Computed values

r2SCAN+rVV10 run on beryllium- and hafnium-codoped wurtzite AlN, with 12.5% and 12.5% of cation sites occupied, respectively, stress-free, single Al36Be6Hf6N48 special quasirandom structure, collective polarization reversal through the hexagonal-BN-like intermediate (remark: not checked against measurements) finished: ΔE_sw (switching barrier) = 168.1 meV per formula unit, energy of the polarization-reversed state with respect to the starting state, for a fixed dopant arrangement = -3.3 meV per formula unit, switched charge density along c divided by two (P_s) = 121.8 μC/cm²